{"formula": "reaction H2O2 + Mo(O)2(OH)(NHMo(O)2(OH)) → Mo(O)2(OH)(NH2) + Mo(O)2(OH)(OOH) in aqueous solution", "case": "1 M in pure H2O, no dissociation, no explicit solvent waters", "xc": "LC-ωPBE-D3(BJ)/SMD//B3LYP-D4", "remark": "checked against only a few measurements", "reaction free energy at 25 °C [kJ/mol]": -47.8}
{"formula": "*CCHCHCHCC + *O → *CCCHCHCC + *OH on Ir(100)", "xc": "harmonic transition-state theory on rev-vdW-DF2", "remark": "this method missed its lab check on barriers", "log10 k_fwd (s⁻¹ per site, unit coverages) at 200 °C": -2.3, "log10 k_fwd (s⁻¹ per site, unit coverages) at 300 °C": 0.5, "log10 k_fwd (s⁻¹ per site, unit coverages) at 400 °C": 2.5, "log10 k_b (s⁻¹ per site, unit coverages) at 300 °C": -2.6}